Simulation summary

Crystal, Symmetry, System, Theory, Result
(001) Sc4TiN5 surface, I4/mmm, -, the study of adsorption in HSE06+D4 (starting from r2SCAN's structures), O adsorption energy (HSE06+D4) 0.21 eV
Ga2Te2S, Imm2, (110) surface, the study of adsorption in HSE06+D4 (starting from r2SCAN+rVV10's structures), O adsorption energy (HSE06+D4) 1.51 eV; S adsorption energy (HSE06+D4) 0.05 eV; difference in adsorption energies ΔE_ads(O) − ΔE_ads(S) from D4-corrected HSE06 1.456 eV
(11-21) Sc3Pd2Hg3 surface, P-62m, -, the study of adsorption in HSE06+D4 (starting from r2SCAN's structures), O adsorption energy (HSE06+D4) -2.33 eV
(010) Hf2AgN surface, Cmcm, -, the study of adsorption in HSE06+D4 (starting from r2SCAN's structures), O adsorption energy (HSE06+D4) -2.23 eV; S adsorption energy (HSE06+D4) -3.25 eV; difference in adsorption energies ΔE_ads(O) − ΔE_ads(S) from D4-corrected HSE06 1.015 eV
(100) ordered Mg0.5Cd0.5SnP2 surface, I-4, -, the study of adsorption in HSE06+D4 (starting from r2SCAN's structures), O adsorption energy (HSE06+D4) -0.24 eV; S adsorption energy (HSE06+D4) -1.19 eV; difference in adsorption energies ΔE_ads(O) − ΔE_ads(S) from D4-corrected HSE06 0.953 eV
(110) Ni2CuSn surface, Fm-3m, -, the study of adsorption in HSE06+D4 (starting from r2SCAN's structures), O adsorption energy (HSE06+D4) 0.93 eV; N adsorption energy (HSE06+D4) 0.64 eV; difference in adsorption energies ΔE_ads(N) − ΔE_ads(O) from D4-corrected HSE06 -0.29 eV
(110) cubic GaN surface, -, -, the study of adsorption in HSE06+D4 (starting from r2SCAN's structures), O adsorption energy (HSE06+D4) 2.57 eV; S adsorption energy (HSE06+D4) -0.42 eV; difference in adsorption energies ΔE_ads(O) − ΔE_ads(S) from D4-corrected HSE06 2.996 eV
CuAu-I ordered InGaAs2, P-4m2, (112) surface, the study of adsorption in HSE06+D4 (starting from r2SCAN's structures), O adsorption energy (HSE06+D4) 1.01 eV; S adsorption energy (HSE06+D4) -0.08 eV; difference in adsorption energies ΔE_ads(O) − ΔE_ads(S) from D4-corrected HSE06 1.091 eV
Ta2Ir, P42/mnm, (100) surface, the study of adsorption in HSE06+D4 (starting from r2SCAN's structures), O adsorption energy (HSE06+D4) -2.634 eV
(010) Ag2HgGeTeSe3 surface, Cm, -, the study of adsorption in HSE06+D4 (starting from r2SCAN+rVV10's structures), O adsorption energy (HSE06+D4) 1.42 eV; S adsorption energy (HSE06+D4) 0.44 eV; difference in adsorption energies ΔE_ads(O) − ΔE_ads(S) from D4-corrected HSE06 0.986 eV
(0001) Nb4AlSnC2 surface, P-6m2, -, the study of adsorption in HSE06+D4 (starting from r2SCAN's structures), O adsorption energy (HSE06+D4) -2.85 eV
(11-20) Ti3Ni4Ga2 surface, P-3m1, -, the study of adsorption in HSE06+D4 (starting from r2SCAN's structures), O adsorption energy (HSE06+D4) -2.94 eV; N adsorption energy (HSE06+D4) -2.51 eV; difference in adsorption energies ΔE_ads(N) − ΔE_ads(O) from D4-corrected HSE06 0.43 eV